a dielectric-dependent hybrid+SOC run on La0.5Y0.5ScO3/K0.5Ag0.5NbO3 on SrTiO3(001) finished: valence-band offset (La0.5Y0.5ScO3 minus K0.5Ag0.5NbO3) = -0.567 eV, calculated energy gap of La0.5Y0.5ScO3 = 6.37 eV, calculated energy gap of K0.5Ag0.5NbO3 = 2.59 eV
r2SCAN with HSE06 band edges run on a-Al2O3/Ta3Si interface (remark: a learned potential made the glass; doubtful) finished: hole injection barrier = 4.45 eV
r2SCAN+rVV10 run on orthorhombic CsO(011) deposited on orthorhombic InOF(100) finished: ideal work of separation = 0.659 J m⁻², shortest nearest-neighbor distance across the interface = 2.79 angstrom, interface dipole potential = -3.69 eV
r2SCAN+rVV10 run on cubic Xe(100) deposited on orthorhombic P(010) finished: ideal work of separation = 0.164 J m⁻², shortest nearest-neighbor distance across the interface = 3.99 angstrom, interface dipole potential = -0.0653 eV
r2SCAN+rVV10 run on trigonal TiTe2(0001) deposited on NaCl-type LiI(111) finished: shortest nearest-neighbor distance across the interface = 2.97 angstrom, interface dipole potential = -0.0359 eV
r2SCAN+rVV10 run on orthorhombic AuSn4(110) deposited on hexagonal Zn(0001) finished: ideal work of separation = 0.990 J m⁻², shortest nearest-neighbor distance across the interface = 2.69 angstrom, contact potential Vc = 0.0289 eV
r2SCAN+rVV10 run on Fm-3m TiN(100) on I41/amd ZrSiO4(110) (remark: this method failed a lab check: work of separation) finished: ideal work of separation = 1.07 J m⁻²
r2SCAN+rVV10 run on sodalite-type Ca4Al6O13(100) deposited on cubic Ge(100) finished: ideal work of separation = 0.871 J m⁻², shortest nearest-neighbor distance across the interface = 1.84 angstrom, interface dipole potential = -2.02 eV
r2SCAN+rVV10 run on orthorhombic As2O5(110) deposited on cubic C(111), lattice match 2 finished: shortest nearest-neighbor distance across the interface = 1.38 angstrom
r2SCAN+rVV10 with HSE06 band edges run on R-3m Sb2Te3(0001) on I4/mmm Sr4As2O(101) finished: valence-band offset (Sb2Te3 minus Sr4As2O) = 0.00923 eV, conduction-band offset (Sb2Te3 minus Sr4As2O) = -1.53 eV
r2SCAN+rVV10 with HSE06 band edges run on orthorhombic Cu3Sn(001) on top of cubic CsPbCl3(100) (remark: this method failed a lab check: a barrier's change between two metals on one substrate) finished: hole injection barrier = 0.650 eV
r2SCAN+rVV10 run on Pnma Ru4Si3(001) on P63/mmc V2AlC(0001), fit 2 finished: ideal work of separation = 5.05 J m⁻², shortest nearest-neighbor distance across the interface = 2.39 angstrom, contact potential Vc = -0.328 eV
HSE06+SOC run on In0.25Al0.625Ga0.125Sb/In0.625Ga0.375As0.5625Sb0.4375 on In0.625Ga0.375As0.5625Sb0.4375(001) finished: conduction-band offset (In0.625Ga0.375As0.5625Sb0.4375 minus In0.25Al0.625Ga0.125Sb) = -1.11 eV, valence-band offset (In0.25Al0.625Ga0.125Sb minus In0.625Ga0.375As0.5625Sb0.4375) = 0.0849 eV, calculated energy gap of In0.25Al0.625Ga0.125Sb = 1.23 eV, calculated energy gap of In0.625Ga0.375As0.5625Sb0.4375 = 0.206 eV
r2SCAN+rVV10 run on fcc Cu(111) deposited on hexagonal Ti2AlC(0001) finished: ideal work of separation = 4.23 J m⁻², shortest nearest-neighbor distance across the interface = 2.44 angstrom, contact potential Vc = 0.0828 eV
r2SCAN+rVV10 run on orthorhombic ZrGe2(010) deposited on tetragonal AgYTe2(100) finished: shortest nearest-neighbor distance across the interface = 2.58 angstrom, interface dipole potential = -1.60 eV
r2SCAN+rVV10 run on P21 HfZrO4(001) [ferroelectric hafnia (100)] on Fm-3m YN(100) finished: ideal work of separation = 1.71 J m⁻², shortest nearest-neighbor distance across the interface = 2.23 angstrom, interface dipole potential = 2.47 eV